First-principles data

Sn at the Σ9 (114)[11̄0] symmetric tilt grain boundary in fcc Rh, 0.82 solute atoms per nm² / r2SCAN meta-GGA (remark: this method missed its lab check) / segregation energy at the most stable site, relative to the most stable site in bulk Rh (negative = bound) -0.64 eV